DFT results

## B2 NdZn (110)/cubic tantalum nitride (100) junction
r²SCAN+rVV10 results
work of separation: 2.24 J/m²
shortest distance across: 2.27 Å
contact potential: 0.330 eV

## I4/mmm Ba2HfS4(001) on I-42m Zr3GeO8(001)
r²SCAN+rVV10 results
work of separation: 0.883 J/m²
shortest distance across: 2.76 Å
interface dipole: -1.47 eV

## Cmmm BiTi8O7(010) on P63/mmc BaAgP(0001)
r²SCAN+rVV10 results
shortest distance across: 2.64 Å
interface dipole: 2.43 eV

## R-3m NaInS2(10-14) on Pm-3m BaSnO3(110)
r²SCAN+rVV10 results
work of separation: 0.785 J/m²
shortest distance across: 2.17 Å
interface dipole: 0.284 eV

## cubic magnesium ditelluride (100)/cubic boron arsenide (110) junction
r²SCAN+rVV10 results
work of separation: 0.852 J/m²
shortest distance across: 2.29 Å
interface dipole: -0.318 eV

## rock-salt nickel oxide (100)/hexagonal copper aluminum oxide (10-10) stack
r²SCAN+rVV10 with HSE06 band edges results
valence offset (film less substrate): 0.565 eV
conduction offset (film less substrate): 1.69 eV

## tetragonal Cu2HgSiTe4 (001)/monoclinic gallium telluride (20-1) junction
r²SCAN+rVV10 results
work of separation: 0.259 J/m²
shortest distance across: 2.63 Å
interface dipole: 0.353 eV

## tetragonal copper gallium sulfide (110) covered by tetragonal titanium trialuminide (001)
r²SCAN+rVV10 with HSE06 band edges results
remark: this method failed a lab check: a barrier's change between two metals on one substrate
electron barrier: 0.891 eV
hole barrier: 1.29 eV

## NaCl-type lithium hydride (100)/cubic germanium (100) stack
r²SCAN+rVV10 with HSE06 band edges results
valence offset (film less substrate): -2.79 eV
conduction offset (film less substrate): 0.504 eV

## hexagonal magnesium (0001)/tetragonal Ba2OTe (001) junction
r²SCAN+rVV10 results
shortest distance across: 2.98 Å
interface dipole: 1.01 eV

## PdSi on SiGe(001)
r²SCAN with HSE06 band edges results
electron barrier: 0.778 eV
hole barrier: 0.256 eV

## rhombohedral LiRhO2 (10-14)/cubic germanium (110) junction
r²SCAN+rVV10 results
work of separation: 1.75 J/m²
shortest distance across: 1.89 Å
interface dipole: -0.543 eV

## hexagonal NdGa2 (10-12)/trigonal BaMg2P2 (10-11) junction
r²SCAN+rVV10 results
shortest distance across: 2.74 Å
interface dipole: 0.233 eV

## CuInW2O8 (#15)
r²SCAN results
density: 8.06 g/cm³
energy above competing phases: -8 meV/atom
cohesive energy: 5.75 eV/atom

## orthorhombic lead chloride (001)/rhombohedral alumina (01-12) stack
r²SCAN+rVV10 with HSE06 band edges results
valence offset (film less substrate): 0.585 eV
conduction offset (film less substrate): -3.35 eV

## Al0.875Ga0.125P0.5Sb0.5–Ga0.0625Al0.9375As heterointerface on Al0.875Ga0.125P0.5Sb0.5(001)
HSE06 with spin–orbit coupling results
electron barrier from the first layer into the second: -0.0344 eV
hole barrier from the first layer into the second: 0.331 eV
calculated first layer's gap: 1.46 eV
calculated second layer's gap: 1.75 eV

## hexagonal lanthanum (0001)/rhombohedral Ba3W2O9 (11-23) junction
r²SCAN+rVV10 results
remark: this method failed a lab check: work of separation
work of separation: 1.74 J/m²

## trigonal zirconium ditelluride (0001)/cubic SiC2N4 (100) junction
r²SCAN+rVV10 results
shortest distance across: 2.78 Å

## potassium tantalate–strontium titanate heterointerface on KTaO3(001)
a dielectric-dependent hybrid with spin–orbit coupling results
remark: this method failed a lab check: barrier for electrons
electron barrier from the first layer into the second: -0.00169 eV

## tetragonal InGaP2 (100) [zincblende (110)]/cubic indium phosphide (110) stack
r²SCAN+rVV10 with HSE06 band edges results
valence offset (film less substrate): 0.00125 eV
conduction offset (film less substrate): 0.400 eV

## BaMg3GeAs (#12), NSP calculation
r²SCAN results
formation energy: -0.61 eV/atom

## rhombohedral SnSb2Te4 (0001)/polar orthorhombic zirconia (100) stack
r²SCAN+rVV10 with HSE06 band edges results
valence offset (film less substrate): 3.44 eV
conduction offset (film less substrate): -1.84 eV

## tetragonal strontium orthotitanate (110)/hexagonal copper(I) iodide (11-20) junction
r²SCAN+rVV10 results
work of separation: 0.640 J/m²
shortest distance across: 1.89 Å
interface dipole: -0.772 eV

## P42/mnm IrO2(110) on Fd-3m Ge(100)
r²SCAN+rVV10 results
remark: this method failed a lab check: work of separation
work of separation: 2.38 J/m²